Crystal, Symmetry, Method, Alloy formation enthalpy from the Cm parent compounds MgHg2S3 and MgHg2Se3 [meV per atom]
MgHg2Se2S, P1, B3PW91, 0.398